First-principles data

| formula | system | method | remark | result |
|---|---|---|---|---|
| amorphous HfO$_{2}$ surface with an OH density of 6.7 nm⁻² | reaction OH* + SiMe3(NHSiMe3) → hmds* + H2O (SiMe3(NHSiMe3) = hexamethyldisilazane), 1.19 nm² supercell | r2SCAN+rVV10 | this method missed its lab check on barriers; one patch of a glass that a learned potential made | reaction barrier from the adsorbed state 1.09 eV; transition-state level, with the zero of energy at the separated reactants -0.02 eV |
| As DB with three Ga back bonds near the HfO$_{2}$/(110) GaAs interface | 1.1 Å into the GaAs from interface 2, lower (110) face of GaAs against HfO$_{2}$ | HISS | one site in one model; shallow levels aren't counted | stable charge state at the VBM of GaAs 0.00 e; favored charge state under n-type-limit conditions, E$_{F}$ = E$_{C}$ of GaAs -1 e |